Task: estimate the TM result for the neutral Rh self-interstitial in trigonal zirconium rhodium antimonide (Zr6RhSb2) (space group P31m, #157) (27-atom cell, from the pure elements) (remark: doubtful: it includes the strain energy of another functional's geometry).
Answer: formation energy 1.5 eV

Q: What does HISS give for orthorhombic intermetallic BaZn2(110) surface (space group Imma, #74) (10.5 Å film) (remark: doubtful: it includes the strain energy of another functional's geometry)?
A: The surface energy is 0.6 J/m².